With r2SCAN with HSE06 band edges, we obtain for W3Al on amorphous SiO2 (remark: a learned potential made the glass; doubtful) a barrier height Φ_Bp of 4.98 eV.
With r2SCAN+rVV10, we obtain for P-1 HfZrO4(001) [baddeleyite (001)] on Pca21 HfO2(100) a W_sep of 3.54 J m⁻², a shortest interatomic distance across the interface of 2.13 Å and an interface dipole of -0.426 eV.
With r2SCAN+rVV10, we obtain for tetragonal In(101)/tetragonal V3B2(110), coincidence cell 4 a W_sep of 3.01 J m⁻², a shortest interatomic distance across the interface of 2.72 Å and a CPD of -0.959 eV.
With r2SCAN+rVV10, we obtain for cubic CdS(110)/cubic Y3Al5O12(110) a shortest interatomic distance across the interface of 2.10 Å.
Calculations on zinc-blende GaN in F-43m with an estimate of the branch point (r2SCAN+rVV10) yield a charge neutrality level (CNL) measured from the top of the valence band of 1.82 eV.
Calculations on a vertical InSe/SnSe2 heterostructure of monolayers with r2SCAN+rVV10 with HSE06 band edges yield a conduction band offset E_c(InSe) − E_c(SnSe2) of 0.952 eV.
With r2SCAN+rVV10, we obtain for rhombohedral CrGeTe3(0001)/hexagonal WSe2(0001) a W_sep of 0.307 J m⁻², a shortest interatomic distance across the interface of 3.79 Å and an interface dipole of -0.0329 eV.
Calculations on cubic LaRh2(111)/rhombohedral Sr3P2O8(0001) with r2SCAN+rVV10 yield a shortest interatomic distance across the interface of 2.70 Å and an interface dipole of 1.80 eV.
With r2SCAN+rVV10, we obtain for cubic TiN(100)/rhombohedral TeO3(10-11) a shortest interatomic distance across the interface of 1.66 Å and an interface dipole of -1.51 eV.
With r2SCAN+rVV10, we obtain for cubic Rb2Se(110)/monoclinic Ga2O3(100) a W_sep of 0.761 J m⁻², a shortest interatomic distance across the interface of 2.53 Å and an interface dipole of -1.77 eV.
Calculations on rhombohedral KLaO2(0001)/trigonal HfS2(0001) with r2SCAN+rVV10 yield a W_sep of 0.456 J m⁻², a shortest interatomic distance across the interface of 3.33 Å and an interface dipole of -3.54 eV.
With r2SCAN+rVV10, we obtain for trigonal BaMg2P2(0001)/trigonal BaMg2Bi2(0001) a W_sep of 0.840 J m⁻², a shortest interatomic distance across the interface of 2.73 Å and an interface dipole of -0.660 eV.
Calculations on the interface of SrZrO3 with SrSn0.75Zr0.25O3 grown on SrSn0.75Zr0.25O3(001) with a dielectric-dependent hybrid+SOC (remark: this method failed a lab check: barrier for electrons) yield a conduction band offset E_c(SrSn0.75Zr0.25O3) − E_c(SrZrO3) of -0.656 eV.
With r2SCAN+rVV10, we obtain for tetragonal Sn(100)/orthorhombic Cr3C(010), coincidence cell 2 a W_sep of 3.49 J m⁻², a shortest interatomic distance across the interface of 2.57 Å and a CPD of -0.534 eV.
Calculations on a vertical MoTe2/WSeTe heterostructure of monolayers with HSE06 with r2SCAN's spin-orbit shift yield a computed energy gap of WSeTe of 1.49 eV and a computed energy gap of MoTe2 of 1.37 eV.
With r2SCAN+rVV10 with HSE06 band edges, we obtain for I41/amd ZrSiO4(100) on I4/mmm Ba2ZnN2(110) a valence band offset E_v(ZrSiO4) − E_v(Ba2ZnN2) of -5.07 eV and a conduction band offset E_c(ZrSiO4) − E_c(Ba2ZnN2) of 0.235 eV.
With r2SCAN+rVV10, we obtain for trigonal CaI2(0001)/trigonal Mg3Sb2(0001) a W_sep of 0.240 J m⁻², a shortest interatomic distance across the interface of 3.23 Å and an interface dipole of -0.704 eV.
With DFT-HSE06, we obtain for thortveitite-type dicalcium diarsenate a computed bandgap of 5.71 eV.
With r2SCAN+rVV10, we obtain for cubic MgAg(110)/monoclinic Y2SiO5(20-1) a shortest interatomic distance across the interface of 2.02 Å and an interface dipole of 1.51 eV.
Calculations on I4/m Nb5Te4(110) on P-62m TaN(11-20) with r2SCAN+rVV10 yield a shortest interatomic distance across the interface of 2.09 Å.
Calculations on tetragonal diplatinum silicide (partner: GaN(10-10)) with PBEsol with HSE06's edges yield an electron Schottky barrier Φ_Bn at the interface with GaN(10−10) from PBEsol using HSE06 band edges of 1.58 eV and a Schottky barrier E_F − E_V at the junction with GaN(10−10) (PBEsol + HSE06 band edges) of 1.61 eV.
With r2SCAN+rVV10, we obtain for cubic Fe(100)/rhombohedral KNdTe2(10-11), coincidence cell 2 a shortest interatomic distance across the interface of 2.65 Å and an interface dipole of 0.795 eV.
With r2SCAN+rVV10 with HSE06 band edges, we obtain for rhombohedral KLuS2(10-14) on tetragonal AgAlTe2(110) a valence band offset E_v(KLuS2) − E_v(AgAlTe2) of -1.21 eV and a conduction band offset E_c(KLuS2) − E_c(AgAlTe2) of 0.111 eV.
With r2SCAN+rVV10, we obtain for P-3m1 Sb2Te(0001) on F-43m AlSb(110) (remark: this method failed a lab check: work of separation) a W_sep of 0.259 J m⁻².